Calculated properties

Compound	Method	Remark	Result
H interstitial in amorphous In-Ga-O (In:Ga = 1:5)	DD-PBE0	a learned potential made the glass; not checked against measurements; in r2SCAN it would probably ionise first at some sites	standard deviation over sites of the lowest single-hop barrier (charge -1, H moves among the metals) 0.32 eV
an O vacancy holding one H in amorphous In-Ga-Zn oxide (In:Ga:Zn = 1:2:1)	DD-PBE0	a learned potential made the glass; not checked against measurements; in r2SCAN it would probably ionise first at some sites	standard deviation over sites of the lowest single-hop barrier (charge +1, from H on metal to a hydroxyl) 0.31 eV; standard deviation over sites of the lowest single-hop barrier (charge +1, H moves among the metals) 0.45 eV
interstitial H in amorphous In-Ga-Zn oxide (In:Ga:Zn = 4:1:1)	HSE06 (relaxed in HSE06)	a learned potential made the glass; not checked against measurements	standard deviation over sites of the lowest single-hop barrier (charge +1, the proton moves to another O) 0.20 eV
interstitial H in amorphous Ga-Zn oxide (Ga:Zn = 1:2)	DD-PBE0	a learned potential made the glass; not checked against measurements; in r2SCAN it would probably ionise first at some sites; a larger cell would probably lower r2SCAN's barrier at some sites	standard deviation over sites of the lowest single-hop barrier (charge -1, from H on metal to a hydroxyl) 0.38 eV
interstitial H in amorphous In-Ga-Zn-O with an In:Ga:Zn atomic ratio of 2:2:1	HISS	a learned potential made the glass; not checked against measurements; only 11 of 32 sites gave a value; in r2SCAN it would probably ionise first at some sites; a larger cell would probably lower r2SCAN's barrier at most sites	standard deviation over sites of the lowest single-hop barrier (charge -1, from H on metal to a hydroxyl) 0.24 eV
an O vacancy holding two H in amorphous In-Zn oxide (In:Zn = 1:1)	r2SCAN meta-GGA	a learned potential made the glass; not checked against measurements	standard deviation over sites of the lowest single-hop barrier (charge 0, H moves among the metals) 0.24 eV
an O vacancy holding two H in amorphous InGaZnO4 of low density (5.24 g/cm³)	HSE06 (relaxed in HSE06)	a learned potential made the glass; not checked against measurements	standard deviation over sites of the lowest single-hop barrier (charge 0, H moves among the metals) 0.36 eV; standard deviation over sites of the lowest single-hop barrier (charge 0, from two H on metals to one H on metal and a hydroxyl) 0.35 eV; standard deviation over sites of the lowest single-hop barrier (charge 0, from two H on metals to H2) 0.30 eV
interstitial H in amorphous In-Ga-Zn oxide (In:Ga:Zn = 4:2:3)	r2SCAN meta-GGA	a learned potential made the glass; not checked against measurements; in r2SCAN it would probably ionise first at some sites	standard deviation over sites of the lowest single-hop barrier (charge -1, H moves among the metals) 0.41 eV
H interstitial in amorphous Ga-Zn-O (Ga:Zn = 1:1)	HISS	a learned potential made the glass; not checked against measurements; in r2SCAN it would probably ionise first at some sites; a larger cell would probably lower r2SCAN's barrier at some sites	standard deviation over sites of the lowest single-hop barrier (charge -1, from H on metal to a hydroxyl) 0.45 eV
interstitial H in amorphous In-Ga-Zn-O with an In:Ga:Zn atomic ratio of 3:1:2	HISS	a learned potential made the glass; not checked against measurements; in r2SCAN it would probably ionise first at some sites	standard deviation over sites of the lowest single-hop barrier (charge -1, H moves among the metals) 0.45 eV
O-vacancy defect in an a-In-Ga-O film composition of In:Ga = 1:2 (atomic)	DD-PBE0	a learned potential made the glass; not checked against measurements	standard deviation over sites of the lowest single-hop barrier (charge +2, the vacancy moves) 0.49 eV
interstitial H in amorphous In-Zn oxide (In:Zn = 1:3)	DD-PBE0	a learned potential made the glass; not checked against measurements; only 7 of 28 sites gave a value; in r2SCAN it would probably ionise first at some sites; a larger cell would probably lower r2SCAN's barrier at most sites	standard deviation over sites of the lowest single-hop barrier (charge -1, from H on metal to a hydroxyl) 0.38 eV
one H substituting for O in amorphous In-Ga-Zn oxide (In:Ga:Zn = 2:1:3)	HSE06 hybrid DFT	a learned potential made the glass; not checked against measurements; in r2SCAN it would probably ionise first at some sites	standard deviation over sites of the lowest single-hop barrier (charge +1, H moves among the metals) 0.80 eV; standard deviation over sites of the lowest single-hop barrier (charge +1, from H on metal to a hydroxyl) 0.33 eV
one H substituting for O in amorphous In-Ga-Zn oxide (In:Ga:Zn = 2:1:2)	HISS	a learned potential made the glass; not checked against measurements	standard deviation over sites of the lowest single-hop barrier (charge +1, H moves among the metals) 0.95 eV
an O vacancy holding one H in amorphous Ga-Zn oxide (Ga:Zn = 1:5)	DD-PBE0	a learned potential made the glass; not checked against measurements	standard deviation over sites of the lowest single-hop barrier (charge +1, from H on metal to a hydroxyl) 0.25 eV; standard deviation over sites of the lowest single-hop barrier (charge +1, H moves among the metals) 0.63 eV
interstitial H in amorphous In-Ga oxide (In:Ga = 1:1)	r2SCAN meta-GGA	a learned potential made the glass; not checked against measurements	standard deviation over sites of the lowest single-hop barrier (charge +1, the proton moves to another O) 0.29 eV
interstitial H in amorphous In-Ga-Zn-O with an In:Ga:Zn atomic ratio of 3:1:1	HSE06 (relaxed in HSE06)	a learned potential made the glass; not checked against measurements; in r2SCAN it would probably ionise first at some sites	standard deviation over sites of the lowest single-hop barrier (charge -1, H moves among the metals) 0.30 eV
interstitial H in amorphous In-Ga-Zn-O with an In:Ga:Zn atomic ratio of 1:1:2	HSE06 hybrid DFT	a learned potential made the glass; not checked against measurements	standard deviation over sites of the lowest single-hop barrier (charge +1, the proton moves to another O) 0.24 eV
O-vacancy defect in an a-Ga-Zn-O film composition of Ga:Zn = 5:1 (atomic)	HSE06 hybrid DFT	a learned potential made the glass; not checked against measurements; only 4 of 32 sites gave a value; in r2SCAN it would probably ionise first at some sites	standard deviation over sites of the lowest single-hop barrier (charge 0, the O about it rearrange, while its electrons stay on the same two metals) 0.59 eV
interstitial H in amorphous In-Ga-Zn-O with an In:Ga:Zn atomic ratio of 5:1:3	r2SCAN meta-GGA	a learned potential made the glass; not checked against measurements	standard deviation over sites of the lowest single-hop barrier (charge +1, the proton moves to another O) 0.26 eV
one H substituting for O in amorphous Ga₂O₃	HSE06 hybrid DFT	a learned potential made the glass; not checked against measurements	standard deviation over sites of the lowest single-hop barrier (charge +1, from H on metal to a hydroxyl) 0.34 eV; standard deviation over sites of the lowest single-hop barrier (charge +1, H moves among the metals) 0.59 eV
O-site vacancy in amorphous quaternary In–Ga–Zn–O, In:Ga:Zn = 1:3:2	HSE06 (relaxed in HSE06)	a learned potential made the glass; not checked against measurements	standard deviation over sites of the lowest single-hop barrier (charge +2, the vacancy moves) 0.35 eV
O vacancy occupied by two H in amorphous In-Ga-Zn oxide with In:Ga:Zn = 10:1:1	r2SCAN meta-GGA	a learned potential made the glass; not checked against measurements; in r2SCAN it would probably ionise first at some sites	standard deviation over sites of the lowest single-hop barrier (charge 0, H moves among the metals) 0.28 eV
O-site vacancy in amorphous quaternary In–Ga–Zn–O, In:Ga:Zn = 3:2:1	r2SCAN meta-GGA	a learned potential made the glass; not checked against measurements	standard deviation over sites of the lowest single-hop barrier (charge +2, the vacancy moves) 0.37 eV